First-principles data

threefold-coordinated N with a dangling bond (bonded to two Ga and one Al) near Si₃N₄/Al₀.₂₅Ga₀.₇₅N interfaces on polar Al₀.₂₅Ga₀.₇₅N faces, 1.0 Å into the Al0.25Ga0.75N from interface 2, the N face, (000-1), of Al0.25Ga0.75N against Si3N4, total charge 0, reaction: N• + H2 → N-H + H | HISS (remark: one path at one site in one model; the dangling bond's spin starts on another atom; the bonds that change differ from those named; the released atom ends up bonded, not free; an end point may not be fully relaxed; not checked against measurements) | ΔE(∞), reactants and products each at infinite separation 0.18 eV